First-principles data

Calculations on the reaction Sr-O + HCl → Sr-Cl + H-O of one molecule with one Sr-O bond in glassy SrTiO$_{3}$ (one 2.48 Å bond taken as typical, Sr (attacked, 6 O neighbours) and O (leaving, 1 Ti and 3 Sr neighbours at 99°, 110° and 149° to the bond), once reacted) with r2SCAN+rVV10 (remark: a learned potential made the glass; other bonds change too; the molecule falls apart with no barrier; the attacked bond doesn't fully break) yield a partial charge of the attacked strontium from Bader analysis of 1.60 e, a net Bader charge on the departing O of -1.37 e, a Bader charge of the molecule-derived Cl of -0.76 e and a net Bader charge on the transferring H of 0.62 e.